Calculations on a substitutional fluorine impurity (F_O) in amorphous InGaZnO₄ prepared by melt quenching at 3 K/ps (fourfold-coordinated O site, originally 1.90 Å from Ga, 1.92 and 2.01 Å from two Zn, 2.30 Å from In, Fermi level at the bottom of the conduction band, ½F₂ and ½O₂ as references) with HISS (remark: a learned potential made the glass; not checked against measurements; one site in one model; includes a lasting rearrangement of the glass) yield a ΔEf (charge +1) of -0.08 eV.